compound & symmetry & functional & result \\
\hline
SrSb2F12 & P-1 & r²SCAN+rVV10 & mean Bader basin volume (Sr) 16.5 Å³; mean Bader basin volume (Sb) 8.2 Å³; mean Bader basin volume (F) 13.6 Å³ \\
Cu2MgMnS4 & I-42m & r²SCAN & mean Bader basin volume (Cu) 13.3 Å³; mean Bader basin volume (Mg) 6.4 Å³; mean Bader basin volume (Mn) 12.5 Å³; mean Bader basin volume (S) 27.2 Å³ \\
trigonal ordered K0.5Na2.5Bi & P3m1 & r²SCAN+rVV10 & mean Bader basin volume (K) 25.3 Å³; mean Bader basin volume (Na) 12.9 Å³; mean Bader basin volume (Bi) 85.0 Å³ \\
FrPaCl6 & R-3m & r²SCAN+rVV10 & mean Bader basin volume (Fr) 46.7 Å³; mean Bader basin volume (Pa) 17.4 Å³; mean Bader basin volume (Cl) 34.0 Å³ \\
MgNi2Ga2 & P4/mbm & r²SCAN & mean Bader basin volume (Mg) 5.9 Å³; mean Bader basin volume (Ni) 15.8 Å³; mean Bader basin volume (Ga) 14.9 Å³ \\
monoclinic K2Pu2HfSe6 & C2/m & r²SCAN+rVV10 & mean Bader basin volume (K) 22.2 Å³; mean Bader basin volume (Pu) 21.5 Å³; mean Bader basin volume (Hf) 13.5 Å³; mean Bader basin volume (Se) 38.0 Å³ \\
SnAs2O4 & P21/c & r²SCAN & mean Bader basin volume (Sn) 23.4 Å³; mean Bader basin volume (As) 18.1 Å³; mean Bader basin volume (O) 14.7 Å³ \\
trigonal SrPdPt2Ga2 & P-3m1 & r²SCAN & mean Bader basin volume (Sr) 18.9 Å³; mean Bader basin volume (Pd) 16.6 Å³; mean Bader basin volume (Pt) 25.6 Å³; mean Bader basin volume (Ga) 14.3 Å³ \\
Cs2CdMnBr6 & R-3m & r²SCAN+U+rVV10 & mean Bader basin volume (Cs) 38.6 Å³; mean Bader basin volume (Cd) 16.4 Å³; mean Bader basin volume (Mn) 12.0 Å³; mean Bader basin volume (Br) 36.7 Å³ \\
tetragonal SrHg2CdF8 & I-4m2 & r²SCAN & mean Bader basin volume (Sr) 15.8 Å³; mean Bader basin volume (Hg) 17.4 Å³; mean Bader basin volume (Cd) 14.1 Å³; mean Bader basin volume (F) 13.4 Å³ \\
tetragonal Cs2Ag2TiS4 & P4_2/mcm & r²SCAN+rVV10 & mean Bader basin volume (Cs) 35.5 Å³; mean Bader basin volume (Ag) 21.8 Å³; mean Bader basin volume (Ti) 9.8 Å³; mean Bader basin volume (S) 30.2 Å³ \\
Bi3TiTaO9 & P21 & r²SCAN & mean Bader basin volume (Bi) 17.8 Å³; mean Bader basin volume (Ti) 7.1 Å³; mean Bader basin volume (Ta) 9.2 Å³; mean Bader basin volume (O) 12.9 Å³ \\